First-principles data

PET-OMat-S (machine-learned potential) predicts that Pt2FeSi (Fmmm) (remark: without LO-TO splitting) has a top optical phonon of 379 cm-1.
r²SCAN gives Mg2C3 (Pnnm) (at 3 GPa) (remark: doubtful) a hole mass (harmonic mean over directions) of 1.242 m_e.
GGA-PBEsol predicts that In2Te (Cm) has a theoretical band gap of 0.00 eV.
GGA-PBEsol predicts that palladium platinum bismuth oxide (PdPtBi₂O₈) (P2/m, No. 10) ((100) biaxial strain, ε = +1%) has a density of states within about 0.4 eV of the Fermi level of 0.412 states/eV per atom, an energy relative to the unstrained cell of 1.457 meV/atom and a mean in-plane stress, positive in tension of 1.820 GPa.
MACE-MPA-0 (machine-learned potential) gives ScRh₄Al₃ intermetallic (R-3m, No. 166) a shear modulus (Hill average) of 88.06 GPa, a Young's modulus (Hill average) of 228.2 GPa, an elastic constant C11 of 307.5 GPa, an elastic constant C12 of 129.9 GPa, an elastic constant C13 of 120.1 GPa and an elastic constant C33 of 320.1 GPa.
r²SCAN predicts that ordered Cd₀.₇₅Hg₀.₂₅S (Amm2, No. 38) ((010) biaxial strain, ε = -0.75%) has a mean electron mass of 0.14 m_e.
HSE gives Cd₃Be₅S₄Se₄ (P3m1, No. 156) (pressure: 8 GPa) a mean electron mass of 0.35 m_e.
evGW0@PBEsol gives BaCaGeS₄ (P2₁/m, No. 11) a theoretical smallest direct gap of 4.291 eV.
rVV10 predicts that C2H3P (Cmc21) (at 4.5 GPa) has a volume of 10.1 Å³/atom.
MACE-MPA-0 (machine-learned potential) predicts that Ir₁₀CuPd intermetallic (P-6m2, No. 187) has an energy of formation of 0.09 eV/atom.
PET-OMat-S (machine-learned potential) gives Fe₆PtNi₂ intermetallic (P-3m1, No. 164) a volume of 12.2 Å³/atom.
GGA-PBEsol predicts that barium yttrium manganese phosphide (BaYMn₄P₄) (P4/mmm, No. 123) (pressure: 4.5 GPa) has a change in volume of -3.630 %.
HSE predicts that RhC₆N₆H₃ (P-31m, No. 162) ((0001) biaxial strain, ε = -1.2%) has a theoretical band gap of 7.11 eV.
PET-OMat-S (machine-learned potential) predicts that Pt2Pd3Si4 (P3m1) (at 10 GPa) has a volume of 15.3 Å³/atom.
PET-OMAD-S (machine-learned potential) predicts that CaCu6Ge2 (P4/mmm) has a shear modulus (Hill average) of 36.83 GPa, a Young's modulus (Hill average) of 98.24 GPa, an elastic constant C11 of 167.2 GPa, an elastic constant C12 of 28.32 GPa, an elastic constant C13 of 90.56 GPa and an elastic constant C33 of 147.3 GPa.
HSE predicts that K2PbCd2Te4 (C2/m) (+1% uniaxial strain along [100]) has a lattice constant a of 17.46 Å, a lattice constant b of 4.620 Å, a lattice constant c of 8.646 Å, a density of 5.173 g/cm³, a mean distance to the nearest neighbour of 3.050 Å and a shortest distance from Pb to its first shell of neighbours of 3.268 Å.